Computed values

Compound; Space group; System; Method; Remark; Direct MPE hole capture cross section at room temperature (initial charge 0) [cm²]
monoclinic InGaZnO4; P2/m; complex of substitutional Mg on the Zn site and a Zn vacancy, with its cations ordered, net spin 1 μB at charge +1 and 0 μB at charge 0; r2SCAN + one-dimensional multiphonon theory with HSE06 coupling; "one charge is never the lowest (negative U); the spin is unsure; from an extrapolated curve; such values missed their lab check badly, and real capture can be far faster"; 4.6e-16